DFT results

rhombohedral Sc₄Y₃N₇ (R3̄m), R-3m order with 43% unlike pairs
functional: PET-MAD-S 1.6 (machine-learned potential)
softest optical mode frequency at q = 0 (negative if unstable): 81.58 cm-1

rhombohedral ordered Al₀.₅InGa₀.₅O₃ (R3)
functional: SevenNet-0 (machine-learned potential)
softest optical mode frequency at q = 0 (negative if unstable): 128.8 cm-1

orthorhombic Sn₂CuPd₃ (Immm)
functional: PBE
softest optical mode frequency at q = 0 (negative if unstable): 58.03 cm-1

tetragonal Zr₂Au (I4/mmm), on the lattice of CuZr2
functional: EAM (force field)
remark: doubtful: it relaxed to a cell whose proportions differ from the given one's by over 8%
softest optical mode frequency at q = 0 (negative if unstable): 154.2 cm-1

GaHO2, sheet
functional: PBEsol+D4
softest optical mode frequency at q = 0 (negative if unstable): 69.37 cm-1

tetragonal Hg₂CaAs₂ (I4/mmm)
functional: PET-OMat-S (machine-learned potential)
softest optical mode frequency at q = 0 (negative if unstable): -34.15 cm-1

fluorite hafnium dihydride
functional: MACE-MPA-0 (machine-learned potential)
softest optical mode frequency at q = 0 (negative if unstable): 963.6 cm-1

GeSb2Se4 (I-4m2)
functional: PW91
softest optical mode frequency at q = 0 (negative if unstable): -112.0 cm-1

tetragonal LaGdSi₄ (I4̄m2)
functional: MACE-MPA-0 (machine-learned potential)
softest optical mode frequency at q = 0 (negative if unstable): 88.84 cm-1

tetragonal Mn₂YGe₂C (P4/mmm)
functional: MACE-MPA-0 (machine-learned potential)
softest optical mode frequency at q = 0 (negative if unstable): -82.13 cm-1

NbMoRu2 (P4/mmm), +0.75% biaxial strain in the (100) plane
functional: PBEsol
softest optical mode frequency at q = 0 (negative if unstable): 112.9 cm-1

trigonal NbTa₂N₃ (P3m1)
functional: PET-OMat-S (machine-learned potential)
softest optical mode frequency at q = 0 (negative if unstable): -35.38 cm-1